Calculated properties

Within r²SCAN+rVV10, Zn/Ti co-doped zinc-blende Al₀.₇₅Sc₀.₂₅N (8.33% Zn and 8.33% Ti, as fractions of cation sites) (stress-free, one quasi-random Al28Sc12Ti4Zn4N48 cell) is found to have an ECN of Al of 4.0, an average first-shell bond length of Al of 1.907 Å, an ECN of Sc of 3.9, an average first-shell bond length of Sc of 2.065 Å, an ECN of Zn of 3.9 and an average first-shell bond length of Zn of 2.035 Å.
layered hexagonal (held flat) AlN with Mg on 8.33% of the cation sites and Ti on 8.33% of the cation sites (clamped to the wurtzite phase's (0001) plane at -2% biaxial strain, one quasi-random Al40Mg4Ti4N48 cell) was studied in r²SCAN+rVV10, where its ECN of Al equals 3.3, its average first-shell bond length of Al equals 1.787 Å, its ECN of Mg equals 3.6, its average first-shell bond length of Mg equals 1.913 Å, its ECN of Ti equals 3.7 and its average first-shell bond length of Ti equals 1.858 Å.
Within r²SCAN+rVV10, Sr/Zr co-doped zinc-blende AlN (4.17% Sr and 4.17% Zr, as fractions of cation sites) (stress-free, one quasi-random Al44Sr2Zr2N48 cell) is found to have an ECN of Al of 4.0, an average first-shell bond length of Al of 1.900 Å, an ECN of Zr of 4.0, an average first-shell bond length of Zr of 2.057 Å, an ECN of Sr of 4.0 and an average first-shell bond length of Sr of 2.327 Å.
Within r²SCAN+rVV10, layered hexagonal (held flat) AlN with Ca on 16.7% of the cation sites and Ge on 16.7% of the cation sites (stress-free, one quasi-random Al32Ca8Ge8N48 cell) is found to have an ECN of Al of 4.3, an average first-shell bond length of Al of 1.957 Å, an ECN of Ca of 4.8, an average first-shell bond length of Ca of 2.241 Å, an ECN of Ge of 4.2 and an average first-shell bond length of Ge of 1.931 Å.
Al₀.₇₅Sc₀.₂₅N, layered hexagonal, buckling suppressed by constraint, cation-site dopants Zn (8.33%) and Zr (8.33%) (stress-free, one quasi-random Al28Sc12Zr4Zn4N48 cell) was studied in r²SCAN+rVV10, where its ECN of Al equals 4.4, its average first-shell bond length of Al equals 1.968 Å, its ECN of Zr equals 4.7, its average first-shell bond length of Zr equals 2.097 Å, its ECN of Sc equals 4.8 and its average first-shell bond length of Sc equals 2.116 Å.
AlN, layered hexagonal, buckling suppressed by constraint, cation-site dopants Be (8.33%) and Sn (8.33%) (stress-free, one quasi-random Al40Be4Sn4N48 cell) was studied in r²SCAN+rVV10, where its ECN of Al equals 4.4, its average first-shell bond length of Al equals 1.934 Å, its ECN of Be equals 3.5, its average first-shell bond length of Be equals 1.845 Å, its ECN of Sn equals 4.6 and its average first-shell bond length of Sn equals 2.049 Å.
zinc blende AlN with B on 8.33% of the cation sites and Gd on 8.33% of the cation sites (stress-free, one quasi-random Al40B4Gd4N48 cell) was studied in r²SCAN+rVV10, where its ECN of Al equals 4.0, its average first-shell bond length of Al equals 1.896 Å, its ECN of Gd equals 4.0, its average first-shell bond length of Gd equals 2.204 Å, its ECN of B equals 3.6 and its average first-shell bond length of B equals 1.652 Å.
Within r²SCAN+rVV10, AlN, layered hexagonal, buckling suppressed by constraint, cation-site dopants Zn (16.7%) and Hf (16.7%) (clamped to the wurtzite phase's (0001) plane at -3% biaxial strain, one quasi-random Al32Zn8Hf8N48 cell) is found to have an ECN of Al of 3.3, an average first-shell bond length of Al of 1.794 Å, an ECN of Zn of 3.2, an average first-shell bond length of Zn of 1.907 Å, an ECN of Hf of 4.0 and an average first-shell bond length of Hf of 2.021 Å.